Task: estimate the LAK on r2SCAN geometries result for an O atom (bonded to 3 In and 1 Ga; 3.99 Å from the defect) at interstitial H (charge -1; as a hydroxyl; nearest metals Ga at 2.4 Å, In at 2.5 Å, In at 2.7 Å, In at 2.9 Å and In at 3.1 Å) in amorphous-phase InGaZnO4 (remark: such values missed their lab check; a learned potential made the glass; metals trap two of the electrons, and in HSE06 such forms are almost never as stable as charge +1; includes a lasting rearrangement of the glass).
Answer: electric quadrupole coupling constant C_Q of the O-17 nucleus 2.49 MHz